- gaseous MoI4, 10 Pa in 100 Pa of N2: unimolecular rate theory on CCSD(T)//PBE0-D3(BJ) (remark: the same calculation in ωB97M-V missed its lab check on main-group rates) log k upper limit (base 10, k in s⁻¹) for total one-step unimolecular decomposition at 100 °C -14.2, log k upper limit (base 10, k in s⁻¹) for total one-step unimolecular decomposition at 200 °C -8.4, log k upper limit (base 10, k in s⁻¹) for total one-step unimolecular decomposition at 300 °C -4.8, log k upper limit (base 10, k in s⁻¹) for total one-step unimolecular decomposition at 400 °C -2.3, lower-limit temperature for total one-step unimolecular decomposition at 0.01 s⁻¹ 415 °C
- gaseous HfI4, 10 Pa in 100 Pa of N2: unimolecular rate theory on PBE0-D3(BJ) (remark: the same calculation in ωB97M-V missed its lab check on main-group rates) log k upper limit (base 10, k in s⁻¹) for total one-step unimolecular decomposition at 100 °C -32.0, log k upper limit (base 10, k in s⁻¹) for total one-step unimolecular decomposition at 200 °C -21.8, log k upper limit (base 10, k in s⁻¹) for total one-step unimolecular decomposition at 300 °C -15.4, log k upper limit (base 10, k in s⁻¹) for total one-step unimolecular decomposition at 400 °C -11.1
- gaseous Mo(C6H6)2, 10 Pa in 100 Pa of N2: unimolecular rate theory on ωB97M(2)//PBE0-D3(BJ) (remark: the same calculation in ωB97M-V missed its lab check on main-group rates) log k upper limit (base 10, k in s⁻¹) for total one-step unimolecular decomposition at 100 °C -33.4, log k upper limit (base 10, k in s⁻¹) for total one-step unimolecular decomposition at 200 °C -22.4, log k upper limit (base 10, k in s⁻¹) for total one-step unimolecular decomposition at 300 °C -15.2, log k upper limit (base 10, k in s⁻¹) for total one-step unimolecular decomposition at 400 °C -10.2, lower-limit temperature for total one-step unimolecular decomposition at 0.01 s⁻¹ 670 °C
- gaseous MoHCp(CO)3, 10 Pa in 100 Pa of N2: unimolecular rate theory on PBE0-D3(BJ) (remark: the same calculation in ωB97M-V missed its lab check on main-group rates; a ground state's spin is unsure) log k upper limit (base 10, k in s⁻¹) for total one-step unimolecular decomposition at 100 °C -14.5, log k upper limit (base 10, k in s⁻¹) for total one-step unimolecular decomposition at 200 °C -7.6, log k upper limit (base 10, k in s⁻¹) for total one-step unimolecular decomposition at 300 °C -3.2, log k upper limit (base 10, k in s⁻¹) for total one-step unimolecular decomposition at 400 °C -0.1, lower-limit temperature for total one-step unimolecular decomposition at 0.01 s⁻¹ 335 °C
- gaseous CH3Br, 10 Pa in 100 Pa of N2: unimolecular rate theory on CCSD(T)//PBE0-D3(BJ) (remark: the same calculation in ωB97M-V missed its lab check on main-group rates) log k upper limit (base 10, k in s⁻¹) for total one-step unimolecular decomposition at 100 °C -27.4, log k upper limit (base 10, k in s⁻¹) for total one-step unimolecular decomposition at 200 °C -19.1, log k upper limit (base 10, k in s⁻¹) for total one-step unimolecular decomposition at 300 °C -13.7, log k upper limit (base 10, k in s⁻¹) for total one-step unimolecular decomposition at 400 °C -9.9
- gaseous Co(acac)3, 10 Pa in 100 Pa of N2, acac: acetylacetonate: unimolecular rate theory on PBE0-D3(BJ) (remark: the same calculation in ωB97M-V missed its lab check on main-group rates; the fastest channel needs a change of spin, so may be far slower) log k upper limit (base 10, k in s⁻¹) for total one-step unimolecular decomposition at 100 °C 1.9, log k upper limit (base 10, k in s⁻¹) for total one-step unimolecular decomposition at 200 °C 6.1, log k upper limit (base 10, k in s⁻¹) for total one-step unimolecular decomposition at 300 °C 6.8, log k upper limit (base 10, k in s⁻¹) for total one-step unimolecular decomposition at 400 °C 6.8, lower-limit temperature for total one-step unimolecular decomposition at 0.01 s⁻¹ 45 °C
- gaseous cyclo[CH2CH2CH2CH2CH2CH2], 10 Pa in 100 Pa of N2: unimolecular rate theory on r2SCAN-D4//PBE0-D3(BJ) (remark: the same calculation in ωB97M-V missed its lab check on main-group rates; faster routes may be missing) log k upper limit (base 10, k in s⁻¹) for total one-step unimolecular decomposition at 100 °C -36.3, log k upper limit (base 10, k in s⁻¹) for total one-step unimolecular decomposition at 200 °C -24.8, log k upper limit (base 10, k in s⁻¹) for total one-step unimolecular decomposition at 300 °C -17.3, log k upper limit (base 10, k in s⁻¹) for total one-step unimolecular decomposition at 400 °C -12.0, lower-limit temperature for total one-step unimolecular decomposition at 0.01 s⁻¹ 730 °C
- gaseous cyclo[CH(SiCl3)CHCHCHCH], 10 Pa in 100 Pa of N2: unimolecular rate theory on PBE0-D3(BJ) (remark: the same calculation in ωB97M-V missed its lab check on main-group rates; faster routes may be missing) log k upper limit (base 10, k in s⁻¹) for total one-step unimolecular decomposition at 100 °C -22.3, log k upper limit (base 10, k in s⁻¹) for total one-step unimolecular decomposition at 200 °C -13.4, log k upper limit (base 10, k in s⁻¹) for total one-step unimolecular decomposition at 300 °C -7.5, log k upper limit (base 10, k in s⁻¹) for total one-step unimolecular decomposition at 400 °C -3.5, lower-limit temperature for total one-step unimolecular decomposition at 0.01 s⁻¹ 445 °C
- gaseous CHICO, 10 Pa in 100 Pa of N2: unimolecular rate theory on ωB97M-V//PBE0-D3(BJ) (remark: this method missed its lab check on main-group rates; faster routes may be missing) log k upper limit (base 10, k in s⁻¹) for total one-step unimolecular decomposition at 100 °C -17.3, log k upper limit (base 10, k in s⁻¹) for total one-step unimolecular decomposition at 200 °C -11.1, log k upper limit (base 10, k in s⁻¹) for total one-step unimolecular decomposition at 300 °C -7.1, log k upper limit (base 10, k in s⁻¹) for total one-step unimolecular decomposition at 400 °C -4.3, lower-limit temperature for total one-step unimolecular decomposition at 0.01 s⁻¹ 520 °C
- gaseous WOBr2, 10 Pa in 100 Pa of N2: unimolecular rate theory on PBE0-D3(BJ) (remark: the same calculation in ωB97M-V missed its lab check on main-group rates; a ground state's spin is unsure) log k upper limit (base 10, k in s⁻¹) for total one-step unimolecular decomposition at 100 °C -40.0, log k upper limit (base 10, k in s⁻¹) for total one-step unimolecular decomposition at 200 °C -28.9, log k upper limit (base 10, k in s⁻¹) for total one-step unimolecular decomposition at 300 °C -21.7, log k upper limit (base 10, k in s⁻¹) for total one-step unimolecular decomposition at 400 °C -16.8
- gaseous Rh(Me-amd)(CO)2, 10 Pa in 100 Pa of N2, Me-amd: N,N'-dimethylacetamidinate: unimolecular rate theory on ωB97M-V//PBE0-D3(BJ) (remark: this method missed its lab check on main-group rates) log k upper limit (base 10, k in s⁻¹) for total one-step unimolecular decomposition at 100 °C -9.5, log k upper limit (base 10, k in s⁻¹) for total one-step unimolecular decomposition at 200 °C -3.7, log k upper limit (base 10, k in s⁻¹) for total one-step unimolecular decomposition at 300 °C 0.1, log k upper limit (base 10, k in s⁻¹) for total one-step unimolecular decomposition at 400 °C 2.7, lower-limit temperature for total one-step unimolecular decomposition at 0.01 s⁻¹ 240 °C
- gaseous CHCF, 10 Pa in 100 Pa of N2: unimolecular rate theory on ωB97M-V//PBE0-D3(BJ) (remark: this method missed its lab check on main-group rates; faster routes may be missing) log k upper limit (base 10, k in s⁻¹) for total one-step unimolecular decomposition at 100 °C -63.2, log k upper limit (base 10, k in s⁻¹) for total one-step unimolecular decomposition at 200 °C -47.0, log k upper limit (base 10, k in s⁻¹) for total one-step unimolecular decomposition at 300 °C -36.5, log k upper limit (base 10, k in s⁻¹) for total one-step unimolecular decomposition at 400 °C -29.1
- gaseous MoO2F, 10 Pa in 100 Pa of N2: unimolecular rate theory on CCSD(T)//PBE0-D3(BJ) (remark: the same calculation in ωB97M-V missed its lab check on main-group rates; a large T1 diagnostic) log k upper limit (base 10, k in s⁻¹) for total one-step unimolecular decomposition at 100 °C -64.8, log k upper limit (base 10, k in s⁻¹) for total one-step unimolecular decomposition at 200 °C -48.4, log k upper limit (base 10, k in s⁻¹) for total one-step unimolecular decomposition at 300 °C -37.7, log k upper limit (base 10, k in s⁻¹) for total one-step unimolecular decomposition at 400 °C -30.2
- gaseous Ir(EtCp)(chd), 10 Pa in 100 Pa of N2, chd: 1,3-cyclohexadiene: unimolecular rate theory on PBE0-D3(BJ) (remark: the same calculation in ωB97M-V missed its lab check on main-group rates; faster routes may be missing) log k upper limit (base 10, k in s⁻¹) for total one-step unimolecular decomposition at 100 °C -26.8, log k upper limit (base 10, k in s⁻¹) for total one-step unimolecular decomposition at 200 °C -17.1, log k upper limit (base 10, k in s⁻¹) for total one-step unimolecular decomposition at 300 °C -10.7, log k upper limit (base 10, k in s⁻¹) for total one-step unimolecular decomposition at 400 °C -6.2, lower-limit temperature for total one-step unimolecular decomposition at 0.01 s⁻¹ 530 °C
- gaseous BF3, 10 Pa in 100 Pa of N2: unimolecular rate theory on ωB97M-V//PBE0-D3(BJ) (remark: this method missed its lab check on main-group rates) log k upper limit (base 10, k in s⁻¹) for total one-step unimolecular decomposition at 100 °C -85.4, log k upper limit (base 10, k in s⁻¹) for total one-step unimolecular decomposition at 200 °C -64.6, log k upper limit (base 10, k in s⁻¹) for total one-step unimolecular decomposition at 300 °C -51.0, log k upper limit (base 10, k in s⁻¹) for total one-step unimolecular decomposition at 400 °C -41.6
- gaseous N2O, 10 Pa in 100 Pa of N2: unimolecular rate theory on r2SCAN-D4//PBE0-D3(BJ) (remark: the same calculation in ωB97M-V missed its lab check on main-group rates; the fastest channel needs a change of spin, so may be far slower) log k upper limit (base 10, k in s⁻¹) for total one-step unimolecular decomposition at 100 °C -20.6, log k upper limit (base 10, k in s⁻¹) for total one-step unimolecular decomposition at 200 °C -14.3, log k upper limit (base 10, k in s⁻¹) for total one-step unimolecular decomposition at 300 °C -10.2, log k upper limit (base 10, k in s⁻¹) for total one-step unimolecular decomposition at 400 °C -7.3, lower-limit temperature for total one-step unimolecular decomposition at 0.01 s⁻¹ 725 °C